With ωB97X-D3(BJ), we obtain for the transition state of the gas-phase reaction CH3CH2OH + Si(OH)3(Si(OH)3) → SiH(OH)3 + Si(OH)3(OCH2CH3) (singlet path; second reactant: a molecular model of an oxygen vacancy, which is an Si-Si bond; surface modeled: silica) a H-O distance (breaking bond) of 1.00 Å, an order of the breaking hydrogen-oxygen bond from Mayer analysis of 0.78, a d(Si–Si) of the breaking bond of 2.82 Å, a Mayer bond index of the cleaving Si–Si bond of 0.59, a length of the developing hydrogen–silicon bond of 2.31 Å and a Mayer's bond order for the nascent hydrogen-silicon bond of 0.19.
With ωB97X-D3(BJ), we obtain for the gas-phase addition WOCl4 + CH3OH → W(CH3O)(OH)Cl4 a H···O separation in the product after cleavage of this bond of 4.25 Å, a Mayer's bond order for the ruptured hydrogen-oxygen bond in the reaction product of 0.00, a r(W–O) for the bond formed in the product of 1.81 Å, a MBO of the newly formed W–O bond in the product of 1.33, a r(H–O) for the bond formed in the product of 0.96 Å and a MBO of the newly formed H–O bond in the product of 0.92.
With ωB97X-D3(BJ), we obtain for the pre-reaction complex for Mo(CO)5 + Si(OH)2(OSiH3)2 → MoH(OSi(OH)(OSiH3)2)(CO)5 in the gas phase (singlet; second reactant: a molecular model of a geminal silanol; surface modeled: silica) a length of the H–O bond that is cleaved in the reaction of 0.96 Å, a Mayer bond order of the reaction's scissile H–O bond of 0.91, a Mo–H distance (bond formed in the reaction) of 2.90 Å, a Mayer bond index of the Mo-H bond that the reaction creates of 0.00, a Mo–O distance (bond formed in the reaction) of 2.33 Å and a Mayer bond index of the Mo-O bond that the reaction creates of 0.17.
With ωB97X-D3(BJ), we obtain for the transition state of the gas-phase silylation Ir(acac)(CO)2 + SiH4 → Ir(SiH3)(CO)2 + Hacac (singlet path, step 1 of 2; Hacac: acetylacetone (enol), acac: acetylacetonate) a H–O distance (bond formed in the reaction) of 2.47 Å and a Mayer bond index of the H-O bond that the reaction creates of 0.00.
Calculations on the gas-phase reaction H2O + cyclo[NHSiH2NHSiH2] → NH2SiH2NHSiH2OH (second reactant: a molecular model of a silazane ring of two Si; surface modeled: silicon nitride) with ωB97X-D3(BJ) yield a H···O separation in the product after cleavage of this bond of 3.53 Å, a Mayer's bond order for the ruptured hydrogen-oxygen bond in the reaction product of 0.00, a r(H–N) for the bond formed in the product of 1.01 Å, a MBO of the newly formed H–N bond in the product of 0.95, a r(Si–O) for the bond formed in the product of 1.64 Å and a MBO of the newly formed Si–O bond in the product of 1.21.
With ωB97X-D3(BJ), we obtain for the gas-phase reaction CH3CH2OH + Si(OH)(OSiH3)3 → H2O + Si(OSiH3)3(OCH2CH3) (second reactant: a molecular model of a lone silanol; surface modeled: silica) a r(H–O) of the reacting bond in the first reactant of 0.96 Å, a Mayer bond order of the reacting H-O bond in the first reactant of 0.98, a separation between the Si and O atoms of the second reactant's reacting bond of 1.63 Å, a Mayer bond order of the reacting Si-O bond in the second reactant of 1.34 and a Hirshfeld charge of the reacting Si atom in the second reactant of 0.61 e.
With ωB97X-D3(BJ), we obtain for the transition state for H$_{2}$O + SiH(OSiH$_{3}$)$_{3}$ → H$_{2}$ + Si(OH)(OSiH$_{3}$)$_{3}$ in the gas phase (singlet path; second reactant: a molecular model of a hydride; surface modeled: silica) a H-O distance (breaking bond) of 1.12 Å, an order of the breaking hydrogen-oxygen bond from Mayer analysis of 0.54, a Si-H distance (breaking bond) of 1.73 Å, an order of the breaking silicon-hydrogen bond from Mayer analysis of 0.52, a r_H–H (bond being formed) of 1.16 Å and a Mayer bond order of the forming H-H bond of 0.36.
Calculations on the complex formed between CH$_{3}$CH$_{2}$OH and Si(OCH$_{3}$)(OSiH$_{3}$)$_{3}$ in the gas phase before they react to yield CH$_{3}$OH and Si(OSiH$_{3}$)$_{3}$(OCH$_{2}$CH$_{3}$) (singlet; second reactant: a molecular model of a methoxy group; surface modeled: silica) with ωB97X-D3(BJ) yield a length of the H–O bond that is cleaved in the reaction of 0.97 Å, a Mayer bond order of the reaction's scissile H–O bond of 0.94, a length of the Si–O bond that is cleaved in the reaction of 1.64 Å, a Mayer bond order of the reaction's scissile Si–O bond of 1.15, a H–O distance (bond formed in the reaction) of 2.03 Å and a Mayer bond index of the H-O bond that the reaction creates of 0.04.
Calculations on the reactant complex for the gas-phase reaction of Si(OCH$_{3}$)$_{3}$(CH$_{2}$CH$_{2}$CH$_{3}$) with B(OH)(OSiH$_{3}$)$_{2}$ to give Si(OCH$_{3}$)$_{2}$(CH$_{2}$CH$_{2}$CH$_{3}$)(OB(OSiH$_{3}$)$_{2}$) and CH$_{3}$OH (singlet; second reactant: a molecular model of boron's hydroxyl; surface modeled: silica) with ωB97X-D3(BJ) yield a H–O distance (bond formed in the reaction) of 1.82 Å and a Mayer bond index of the H-O bond that the reaction creates of 0.05.
Calculations on the gas-phase reaction CH3CH2OH + SiH(OSiH3)3 → H2 + Si(OSiH3)3(OCH2CH3) (second reactant: a molecular model of a hydride; surface modeled: silica) with ωB97X-D3(BJ) yield a r(H–O) of the reacting bond in the first reactant of 0.96 Å, a Mayer bond order of the reacting H-O bond in the first reactant of 0.98, a separation between the Si and H atoms of the second reactant's reacting bond of 1.47 Å, a Mayer bond order of the reacting Si-H bond in the second reactant of 0.97 and a Hirshfeld charge of the reacting Si atom in the second reactant of 0.56 e.
With ωB97X-D3(BJ), we obtain for the gas-phase addition MoO2(acac)2 + H2O → MoO(acac)2(OH)2 (acac: acetylacetonate) a H···O separation in the product after cleavage of this bond of 2.98 Å, a Mayer's bond order for the ruptured hydrogen-oxygen bond in the reaction product of 0.00, a r(Mo–O) for the bond formed in the product of 1.86 Å, a MBO of the newly formed Mo–O bond in the product of 1.13, a r(H–O) for the bond formed in the product of 0.97 Å and a MBO of the newly formed H–O bond in the product of 0.93.
With ωB97X-D3(BJ), we obtain for the transition state of the gas-phase reaction CH3C(O)OH + Si(NH2)(OSiH3)3 → NH3 + Si(OSiH3)3(OC(O)(CH3)) (singlet path; second reactant: a molecular model of an amino group on oxide; surface modeled: silicon oxynitride) a H-O distance (breaking bond) of 1.36 Å, an order of the breaking hydrogen-oxygen bond from Mayer analysis of 0.39, a Si-N distance (breaking bond) of 1.82 Å, an order of the breaking silicon-nitrogen bond from Mayer analysis of 0.92, a length of the developing hydrogen–nitrogen bond of 1.16 Å and a Mayer's bond order for the nascent hydrogen-nitrogen bond of 0.67.